Calculated properties

Compound, Space group, Theory, Result
CsPb2ClF4, #99, r2SCAN+rVV10, energy of formation -2.5 eV/atom
AuGa4, #68, DFT-r2SCAN, density 8.58 g/cm³; energy above competing phases 78 meV/atom; cohesive energy 3.01 eV/atom; states at Fermi level 0.32 per eV per atom
BaIn2Po4, I422, r2SCAN+rVV10, net moment 0.0 μB/atom
Ti6C, #164, DFT-r2SCAN, energy of formation -0.3 eV/atom
Li3GaAl2O6, Pna21, DFT-HSE06, theoretical least direct gap 6.32 eV
La2In2Bi, #194, r2SCAN+rVV10, energy of formation -0.8 eV/atom
CNOF5, #1, rev-vdW-DF2, volume 15 Å³/atom
Pb2OBr2, #72, r2SCAN+rVV10, volume 28 Å³/atom